Calculated properties

Compound  Symmetry  Theory  Result
ZnPt4Ca2Si3  No. 115  r2SCAN  density of states at the Fermi energy including spin-orbit interaction 0.49 per eV per atom; atomization energy per atom with SOC 4.98 eV per atom
TiCu3Te4  No. 215  r²SCAN+rVV10  density of states at the Fermi energy including spin-orbit interaction 0.80 per eV per atom
Cu7Pt5  No. 3  r2SCAN  density of states at the Fermi energy including spin-orbit interaction 0.42 per eV per atom; atomization energy per atom with SOC 4.56 eV per atom
HfAuBa2Te5  No. 36  r²SCAN+rVV10  density of states at the Fermi energy including spin-orbit interaction 0.27 per eV per atom
NbPtB  Cmcm  r2SCAN  density of states at the Fermi energy including spin-orbit interaction 0.40 per eV per atom; atomization energy per atom with SOC 6.66 eV per atom
PtSrGe3  No. 107  r2SCAN  density of states at the Fermi energy including spin-orbit interaction 0.29 per eV per atom
Sn2PdSrSi  No. 107  r2SCAN  density of states at the Fermi energy including spin-orbit interaction 0.30 per eV per atom
Cu2Au6In  C2/m  r2SCAN  density of states at the Fermi energy including spin-orbit interaction 0.26 per eV per atom
ZnPt5Sc4  No. 123  r2SCAN  density of states at the Fermi energy including spin-orbit interaction 0.49 per eV per atom; atomization energy per atom with SOC 5.48 eV per atom
Cu6InSn  Pmm2  r2SCAN  density of states at the Fermi energy including spin-orbit interaction 0.27 per eV per atom
IrRh12Mn3  No. 123  r2SCAN  density of states at the Fermi energy including spin-orbit interaction 1.02 per eV per atom; atomization energy per atom with SOC 5.12 eV per atom
PtZr5Sb3  No. 193  r2SCAN  density of states at the Fermi energy including spin-orbit interaction 0.54 per eV per atom